DFT results

single Mg_Si substitutional defect in the first atomic layer of C54-TiSi₂(131) with mixed Si/Ti termination, indexed with a < b < c, Mg off-site after relaxation
functional: BEEF-vdW on rescaled rev-vdW-DF2 geometries
remark: the same calculation in rev-vdW-DF2 missed its lab check on pure metals
substitution energy E_sub (Mg on the Si site, elemental solid reference states): 0.67 eV
E_segr from a like site at 4.6 Å depth to this site (negative if exothermic): -0.92 eV

amorphous Ga2O3, O atom (bonded to 3 Ga; 2.82 Å from the defect) at an O vacancy holding one H (charge +1; as H on metal; the missing O was bonded to 3 Ga; nearest metals Ga at 1.8 Å, Ga at 2.1 Å, Ga at 2.4 Å, Ga at 3.2 Å and Ga at 3.5 Å)
functional: r²SCAN
remark: not checked against measurements; a learned potential made the glass; without the cell's charged background, about 0.2 eV higher per unit of positive charge; with the core hole its sign may differ
O 1s binding energy shift without final-state effects, relative to the O average in the defect-free film: 0.71 eV
initial-state chemical shift of the O 1s XPS binding energy from the same atom's defect-free value: 0.20 eV